DFT results

r2SCAN+U gives Ta2Ce2O7Cl2 in C2/m a second-order elastic constant C44 of 56.6 GPa, a second-order elastic constant C55 of 42.5 GPa, a second-order elastic constant C66 of 67.3 GPa, a second-order elastic constant C15 of -21.5 GPa, a second-order elastic constant C25 of -1.5 GPa and a second-order elastic constant C35 of -20.3 GPa.
r²SCAN predicts that SrCuTe2O6 in C2/c has a second-order elastic constant C44 of 41.6 GPa, a second-order elastic constant C55 of 26.8 GPa, a second-order elastic constant C66 of 14.6 GPa, a second-order elastic constant C15 of 7.9 GPa, a second-order elastic constant C25 of 4.8 GPa and a second-order elastic constant C35 of 10.3 GPa.
r²SCAN gives Np2O5 in C2/c a second-order elastic constant C11 of 213 GPa, a second-order elastic constant C12 of 27.9 GPa, a second-order elastic constant C13 of 63.5 GPa, a second-order elastic constant C22 of 247 GPa, a second-order elastic constant C23 of 97.5 GPa and a second-order elastic constant C33 of 158 GPa.
r²SCAN gives LaGa2Al3 in C2/m a second-order elastic constant C44 of 30.9 GPa, a second-order elastic constant C55 of 31.5 GPa, a second-order elastic constant C66 of 30.8 GPa, a second-order elastic constant C15 of -12.3 GPa, a second-order elastic constant C25 of 14.6 GPa and a second-order elastic constant C35 of 21.2 GPa.
r²SCAN predicts that Sc3AlGe2 in Immm has a second-order elastic constant C11 of 169 GPa, a second-order elastic constant C12 of 67.4 GPa, a second-order elastic constant C13 of 27.4 GPa, a second-order elastic constant C22 of 178 GPa, a second-order elastic constant C23 of 45.3 GPa and a second-order elastic constant C33 of 213 GPa.
r2SCAN+U gives Rh2O3(II)-type Fe2O3 a second-order elastic constant C11 of 332 GPa, a second-order elastic constant C12 of 162 GPa, a second-order elastic constant C13 of 153 GPa, a second-order elastic constant C22 of 363 GPa, a second-order elastic constant C23 of 131 GPa and a second-order elastic constant C33 of 345 GPa.
r²SCAN gives NbInMg2N4 in Pmn2_1 a second-order elastic constant C44 of 60.5 GPa, a second-order elastic constant C55 of 65.0 GPa and a second-order elastic constant C66 of 59.6 GPa.
r²SCAN predicts that rhombohedral Ni3Se2 in R32 has a second-order elastic constant C11 of 199 GPa, a second-order elastic constant C12 of 101 GPa, a second-order elastic constant C13 of 65.6 GPa, a second-order elastic constant C33 of 197 GPa, a second-order elastic constant C44 of 51.7 GPa and a second-order elastic constant C14 of 3.8 GPa.